Task: estimate the PET-MAD-S 1.6 (machine-learned potential) result for the (110) Y₂ScRh₃ surface [P4/mmm] (9.3 Å film).
Answer: specific surface energy 1.4 J/m2

Q: What does DFT-HSE06 give for a neutral V_Ge center (site 1 of 3) in ordered Ge₀.₇₅Si₀.₂₅ [P2₁/m] (under +2% of biaxial strain in the (001) plane ({10-10} on the underlying hexagonal axes), 32-atom cell) (remark: doubtful: the moment doesn't fit the electron count, so bands are partly filled on this k-mesh)?
A: The calculated energy gap between occupied and unoccupied states is 0.000 eV, the total spin moment per cell is 0.750 μB and the max. atomic spin moment ms is 0.198 μB.

Task: estimate the DFT-PBEsol result for the (100) FeCo₅Ni₂ surface [I4/mmm] (8.7 Å film).
Answer: specific surface energy 2.9 J/m2

Q: What does PET-OMat-S (machine-learned potential) give for a neutral V_As center (site 1 of 2) in Ga₅NAs₄ [Imm2] (30-atom cell, from the pure elements)?
A: The formation enthalpy is 2.3 eV.

Task: estimate the r²SCAN+D3(BJ) result for a neutral V_Sn center (site 2 of 2) in ZrSn₄Se₁₀ [P3̄m1] (45-atom cell) (remark: doubtful: the cell's symmetry or starting geometry may have kept it from a lower structure).
Answer: total spin moment per cell 0.222 μB and max. atomic spin moment ms 0.064 μB

Task: estimate the DFT-r2SCAN result for a neutral As vacancy (site 3 of 4) in Ga6AlAs4Sb3 [Cm] (42-atom cell, from the pure elements).
Answer: formation enthalpy 3.6 eV

Task: estimate the r²SCANh result for Hg2Mg3SSe4 [Cm].
Answer: calculated energy band gap 1.0 eV

Task: estimate the DFT-r2SCAN result for the (110) MoSi2-type Zr₂Cu surface (4.5 Å film).
Answer: near-Fermi-level density of states (DOS, window half-width ≈ 0.2 eV) 1.417 states/eV per atom